Formula, Space group, Case, Method, Remark, Result
amorphous form of InGaZnO4, -, "O atom (neighbours Ga at 1.87 Å (which has 3 O), Ga at 2.00 Å (5 O), In at 2.07 Å (4 O); 2.39 Å from the defect) at an O vacancy (charge +1; the missing O was bonded to 2 In, 1 Ga and 1 Zn; nearest metals Ga at 1.7 Å, In at 2.4 Å, Zn at 2.6 Å, In at 2.8 Å and Zn at 3.2 Å)", LAK on r2SCAN geometries, a learned potential made the glass; this form is never the stable one in HSE06, atomic s spin population ρs in the PAW sphere 0.007 electrons; p spin population ρp inside the atom's PAW sphere 0.066 electrons
alpha-quartz SiO2, P3221, "interstitial Si, in its lowest form at each charge", DD-r2SCAN, a doubtful state; depends on the cell's size; not checked against measurements, ∂(ε(+2/+1) − E_VBM)/∂P 112 meV/GPa; pressure derivative of the (+2/+1) level depth below the conduction-band minimum 17 meV/GPa
bare Ru(0001), -, "reaction Ru(chd)(CO)3 → Ru(chd)(CO)3* (between the inhibitors; Ru(chd)(CO)3 = tricarbonyl(1,3-cyclohexadiene)ruthenium) at a full inhibitor layer of ethanol (bound by EtOH → C2H5O* + ½ H2; 5.7 per nm²), less one molecule per cell,, 1.57 nm² cell", rev-vdW-DF2//r2SCAN+rVV10, not checked against measurements; other bonds change too, ΔE_rxn (separated reactants → adsorbed products) -2.15 eV